With r²SCAN+rVV10, we obtain for the reaction butanal → C4H8O* (in which the surface's O-Si bond parts) on amorphous SiO2 with 4.1 OH per nm² (1.45 nm² cell) (remark: one patch of a glass that a learned potential made; the slab has a lower form) a d$_{TS}$(C–O) of the bond formed in the reaction of 1.87 Å, a d$_{TS}$(O–Si) of the bond formed in the reaction of 1.84 Å, a d$_{TS}$(O–Si) of the bond cleaved in the reaction of 1.91 Å and a lower bound on the imaginary frequency of the transition state of 203 cm-1.

Calculations on the boron–iridium neutral-atom pair in isolation (lowest potential curve found, separated-atom asymptote set to zero) with scalar-relativistic ωB97M-V (remark: not checked against measurements) yield an interatomic potential at 0.5 Å of 598.6 eV and an interatomic potential at 0.6 Å of 334.2 eV.